Relaxed structures from a DFT study of one Pb atom on free-standing pristine monolayer 1T-PtS2

They can include metastable forms and reference structures, such as a clean host or a free molecule. Learned potentials proposed many of the starting structures, and made any amorphous part.

A slab (PbPt16S32), relaxed in r2SCAN+rVV10:
49
Lattice="14.0943 0 0 -7.0471 12.206 0 0 0 16" pbc="T T F"
S 0.879 2.533 5.827
S 7.926 2.544 5.767
S 4.42 2.558 5.796
S 11.431 2.559 5.796
S -0.88 5.597 5.819
S 2.638 5.596 5.818
S 6.161 5.573 5.796
S 9.691 5.572 5.796
S 0.878 8.644 5.818
S -2.654 8.653 5.827
S 4.411 8.653 5.825
S 7.926 8.666 5.816
S -4.423 11.689 5.816
S -0.86 11.708 5.796
S 2.619 11.708 5.796
S 6.181 11.69 5.815
Pt 6.177 1.535 7.046
Pt 9.674 1.535 7.045
Pt 7.926 4.563 7.046
Pt 2.658 1.529 7.062
Pt 13.193 1.529 7.062
Pt 0.879 4.577 7.068
Pt 4.405 4.577 7.057
Pt 11.447 4.577 7.058
Pt -0.884 7.63 7.068
Pt 2.641 7.63 7.067
Pt 6.171 7.614 7.061
Pt 9.68 7.614 7.063
Pt -2.634 10.696 7.062
Pt 0.879 10.685 7.057
Pt 4.391 10.696 7.061
Pt 7.926 10.681 7.064
S 4.416 0.517 8.314
S 7.926 0.517 8.3
S 11.436 0.517 8.313
S -0.893 3.563 8.31
S 2.65 3.563 8.31
S 6.17 3.558 8.3
S 9.681 3.557 8.3
S -2.647 6.603 8.31
S 0.879 6.613 8.315
S 4.405 6.603 8.309
S 7.925 6.598 8.314
S -0.876 9.672 8.31
S 2.634 9.671 8.309
S 0.879 0.51 8.369
S -4.406 9.664 8.37
S 6.162 9.663 8.368
Pb 7.924 10.679 10.233

A slab (PbPt16S32), relaxed in r2SCAN+rVV10:
49
Lattice="14.0943 0 0 -7.0471 12.206 0 0 0 16" pbc="T T F"
S 4.524 2.615 5.739
S 7.876 2.615 5.739
S 6.2 5.516 5.739
S 0.901 2.558 5.804
S 11.5 2.558 5.804
S -0.847 5.619 5.802
S 2.675 5.618 5.801
S 9.726 5.618 5.8
S -2.606 8.667 5.802
S 0.912 8.667 5.803
S 4.437 8.685 5.804
S 7.964 8.685 5.804
S -4.384 11.71 5.806
S -0.847 11.716 5.802
S 2.69 11.71 5.805
S 6.2 11.718 5.802
Pt 2.701 1.561 7.019
Pt 6.2 1.553 7.039
Pt 9.7 1.561 7.019
Pt -2.612 4.599 7.048
Pt 0.918 4.599 7.048
Pt 4.443 4.597 7.04
Pt 7.957 4.597 7.04
Pt -4.373 7.648 7.048
Pt 2.679 7.648 7.048
Pt 6.2 7.623 7.016
Pt -2.608 10.705 7.049
Pt 0.914 10.705 7.049
Pt -0.847 1.554 7.058
Pt -0.847 7.65 7.052
Pt -6.126 10.699 7.06
Pt 4.432 10.699 7.059
S 4.441 0.545 8.28
S 7.959 0.545 8.28
S -0.847 3.588 8.303
S 2.689 3.577 8.279
S 6.2 3.582 8.292
S 9.711 3.577 8.279
S -2.613 6.631 8.297
S 0.919 6.631 8.298
S 4.449 6.625 8.278
S 7.951 6.625 8.278
S -4.366 9.682 8.304
S -0.847 9.689 8.299
S 2.672 9.682 8.304
S 0.86 0.499 8.354
S 11.54 0.499 8.354
S 6.2 9.748 8.354
Pb 6.199 11.719 10.261

A slab (PbPt16S32), relaxed in r2SCAN+rVV10:
49
Lattice="14.0943 0 0 -7.0471 12.206 0 0 0 16" pbc="T T F"
Pb 11.45 0.511 5.739
S 11.449 2.482 7.646
S 2.695 11.731 7.645
S 6.109 11.731 7.645
S 0.884 2.547 7.695
S 4.402 2.539 7.7
S 7.921 2.547 7.695
S -0.894 5.604 7.72
S 2.636 5.598 7.7
S 6.168 5.598 7.7
S 9.698 5.605 7.72
S -2.645 8.647 7.709
S 4.402 8.641 7.694
S 0.865 8.652 7.719
S 7.94 8.652 7.72
S -4.404 11.684 7.72
S -0.886 11.684 7.719
Pt -0.877 1.53 8.941
Pt 9.681 1.53 8.94
Pt 4.402 4.578 8.945
Pt 2.638 7.63 8.95
Pt 4.402 10.675 8.94
Pt 2.642 1.524 8.951
Pt 6.163 1.524 8.95
Pt -2.645 4.606 8.98
Pt 0.877 4.58 8.951
Pt 7.928 4.581 8.951
Pt -4.402 7.632 8.961
Pt -0.888 7.632 8.96
Pt 6.167 7.63 8.951
Pt -6.144 10.667 8.981
Pt -2.645 10.676 8.961
Pt 0.854 10.667 8.979
S 0.865 0.519 10.195
S 4.402 0.512 10.198
S 7.939 0.519 10.194
S 11.449 0.51 10.198
S -0.881 3.545 10.195
S 9.686 3.545 10.194
S 2.643 3.562 10.196
S 6.162 3.562 10.196
S 0.882 6.611 10.198
S 4.402 6.61 10.196
S 7.923 6.611 10.198
S 2.655 9.671 10.193
S 6.149 9.671 10.194
S -2.644 6.71 10.26
S -4.321 9.615 10.261
S -0.968 9.615 10.26

A slab (PbPt16S32), relaxed in r2SCAN+rVV10:
49
Lattice="14.0943 0 0 -7.0471 12.206 0 0 0 16" pbc="T T F"
S 0.896 2.534 5.816
S 4.386 2.534 5.816
S 7.947 2.553 5.796
S 11.428 2.553 5.796
S -0.902 5.61 5.796
S 2.64 5.584 5.825
S 6.184 5.61 5.796
S 9.688 5.596 5.768
S -2.642 8.623 5.796
S 0.881 8.648 5.816
S 4.401 8.648 5.816
S 7.923 8.622 5.795
S -4.407 11.718 5.815
S -0.893 11.704 5.825
S 2.64 11.696 5.816
S 6.174 11.704 5.824
Pt 7.939 4.586 7.047
Pt 11.436 4.586 7.046
Pt 9.688 7.615 7.046
Pt 2.641 1.527 7.065
Pt 6.175 1.541 7.062
Pt 9.688 1.53 7.057
Pt 13.201 1.541 7.061
Pt 0.861 4.581 7.061
Pt 4.42 4.58 7.061
Pt -0.886 7.628 7.057
Pt 2.641 7.629 7.065
Pt 6.167 7.628 7.057
Pt -2.652 10.665 7.061
Pt 0.878 10.682 7.065
Pt 4.403 10.682 7.064
Pt 7.933 10.665 7.06
S 7.933 0.516 8.309
S 11.443 0.516 8.308
S -0.896 3.568 8.314
S 6.177 3.569 8.313
S 9.688 3.568 8.3
S -2.651 6.609 8.3
S 0.87 6.616 8.309
S 4.412 6.615 8.308
S 7.932 6.609 8.3
S -4.407 9.649 8.313
S -0.885 9.655 8.308
S 2.641 9.664 8.311
S 6.166 9.655 8.308
S 0.877 0.508 8.369
S 4.404 0.509 8.369
S 2.64 3.563 8.37
Pb 2.64 1.525 10.232

A slab (PbPt16S32), relaxed in r2SCAN+rVV10:
49
Lattice="14.0943 0 0 -7.0471 12.206 0 0 0 16" pbc="T T F"
Pb 0.88 0.477 5.739
S 0.882 2.447 7.646
S -4.457 11.697 7.644
S 6.222 11.697 7.646
S 4.412 2.513 7.695
S 7.931 2.506 7.701
S 11.449 2.513 7.696
S -0.868 5.571 7.72
S 2.634 5.571 7.72
S 6.165 5.564 7.701
S 9.697 5.564 7.701
S -2.627 8.618 7.72
S 0.884 8.613 7.708
S 4.394 8.618 7.72
S 7.93 8.608 7.695
S -0.876 11.651 7.72
S 2.643 11.651 7.72
Pt 2.651 1.497 8.94
Pt 13.209 1.497 8.942
Pt 7.931 4.545 8.946
Pt 7.93 10.641 8.94
Pt 6.17 1.49 8.951
Pt 9.691 1.49 8.952
Pt 4.405 4.547 8.951
Pt 11.456 4.547 8.951
Pt 0.884 4.572 8.98
Pt -0.874 7.599 8.96
Pt 2.641 7.599 8.961
Pt 6.166 7.597 8.951
Pt 9.695 7.597 8.951
Pt -2.615 10.633 8.982
Pt 0.884 10.642 8.96
Pt 4.384 10.634 8.981
S 0.883 0.476 10.198
S 4.393 0.485 10.194
S 7.93 0.479 10.198
S 11.467 0.485 10.195
S -0.879 3.511 10.195
S 2.647 3.511 10.194
S 6.171 3.529 10.196
S 9.69 3.529 10.197
S -2.643 6.578 10.198
S 4.41 6.577 10.199
S 7.931 6.576 10.197
S -4.417 9.638 10.194
S 6.184 9.637 10.194
S 0.883 6.676 10.26
S -0.79 9.58 10.261
S 2.561 9.582 10.26
